r²SCAN predicts that Sr2IrCuC (space group P4/mmm) has a field gradient Vzz (Ir) of -92.0 ×10²¹ V/m² and a field gradient's asymmetry (Ir) of 0.00. r²SCAN gives AlCo2Sc2 (space group Cmmm, #65) a spin wave stiffness of 885 meV Å² and an exchange stiffness of 7.2 pJ/m. r²SCAN predicts that Ca2Rh3Ir (space group P63/mmc) has a field gradient Vzz (Ir) of -13.1 ×10²¹ V/m², a field gradient's asymmetry (Ir) of 0.00, a quadrupole coupling size (Ir) of 259 MHz and a highest NQR line (Ir) of 129 MHz. HSE06+SOC gives the InP/GaSb0.6875P0.3125 interface (substrate: InP(001)) an electron barrier from the first layer into the second of 0.425 eV and a calculated second layer's gap of 0.926 eV. r²SCAN predicts that the 197Au Mössbauer spectrum of AuPd5As (space group P4/mmm, #123) has a quadrupole splitting (Au) of 0.58 mm/s, a field gradient Vzz (Au) of 5.50 ×10²¹ V/m² and a field gradient's asymmetry (Au) of 0.00. r²SCAN+SOC gives IrCoCr2 (space group I4/mmm, #139) an orbital moments (spins along a, Ir) of 0.051 μB, an orbital moments (spins along b, Cr) of 0.021 μB, an orbital moments (spins along b, Co) of 0.054 μB and an orbital moments (spins along b, Ir) of 0.018 μB. r²SCAN+rVV10 predicts that NiAl(110) on CoSi2(110) (fluorite structure) has a contact angle of 49 degrees. r²SCAN+rVV10 and r²SCAN gives niobium oxytribromide (space group P-42_1m, #113) a hole polaron mass of 6.7 m_e. r²SCAN gives K3Os2P3 (space group P21/m) a field gradient Vzz (Os) of -22.1 ×10²¹ V/m², a field gradient's asymmetry (Os) of 0.45, a quadrupole coupling size (Os) of 460 MHz and a highest NQR line (Os) of 238 MHz. r²SCAN+SOC predicts that Mg2HfNi9 (space group R-3m) has an orbital moments (spins along c, Hf) of -0.002 μB and an orbital moments (spins along a, Hf) of -0.007 μB. r²SCAN+rVV10 predicts that PuNpI6 (space group C2/c, #15) has an energy above hull of 33 meV/atom. HSE06+SOC predicts that holes in BaGe4O9 (space group P321) has a highest power factor over relaxation time (300 K) of 19 ×10¹⁰ W/(m K² s), a highest power factor over relaxation time (600 K) of 19 ×10¹⁰ W/(m K² s) and a highest power factor over relaxation time (900 K) of 17 ×10¹⁰ W/(m K² s). r²SCAN predicts that GaZn2V2 (space group Cmcm, #63) (remark: The state that began with all its spins parallel has lost its moments, and lies 20 meV per spin above this order in r2SCAN, which is far less than parallel spins do in the model. So its spins don't follow the model, and none of these values can be relied on) has a slowest magnon speed of 98 km/s. r²SCAN+rVV10 with HSE06 band edges predicts that a mercury self-interstitial (Hg_i) in Hg2GeO4 (space group Fddd, #70) (chemical potential limit: equilibrium with host decomposition phases) (remark: further charges may be stable) has a formation energy with Fermi level at valence band top (charge +2) of -0.83 eV and a formation energy with Fermi level at valence band top (charge +1) of 1.11 eV. r²SCAN gives PbAu2Ca2 (space group P4/mbm, #127) a field gradient Vzz (Au) of 23.8 ×10²¹ V/m² and a field gradient's asymmetry (Au) of 0.27. r²SCAN gives AlFeSc2 (space group P4/mmm, #123) a magnon bandwidth of 762 meV. r²SCAN predicts that AlHg2NaF8 (space group C2/m, #12) has a field gradient Vzz (Hg) of -15.7 ×10²¹ V/m² and a field gradient's asymmetry (Hg) of 0.14. r²SCAN gives CaAg3Ni4O12 (space group Im-3) a spin wave stiffness of 949 meV Å² and an exchange stiffness of 5.7 pJ/m. HSE06 predicts that the hydrogen interstitial (H_i) in BiAg2SbSe4 (space group Imma, #74) has a transition level above valence band (+1/-1) of 0.55 eV and a transition level below conduction band (+1/-1) of 0.11 eV. HSE06 predicts that Te on Al's site in amorphous AlN (mean over sites) (remark: this method failed its lab check in oxides; a learned potential made the glass) has a transition level above valence band (+3/+2) of 0.31 eV and a transition level below conduction band (+3/+2) of 3.21 eV. r²SCAN+rVV10 gives the 189Os Mössbauer spectrum of OsCs2P2 (space group Ibam, #72) a quadrupole coupling (Os) of -4.49 mm/s, a field gradient Vzz (Os) of -6.30 ×10²¹ V/m² and a field gradient's asymmetry (Os) of 0.70. r²SCAN+SOC gives Co3Mn2Ta (space group Cmmm, #65) an orbital moments (spins along b, Ta) of 0.003 μB and an orbital moments (spins along c, Ta) of -0.005 μB. r²SCAN gives RhNi3La2As4 (space group P-4m2, #115) an energy above hull of 25 meV/atom. r²SCAN+rVV10 with HSE06 band edges gives R-3m CuInO2 (01-12) on top of I4/mcm TlInSe2 (110) a conduction offset (film less substrate) of 0.42 eV.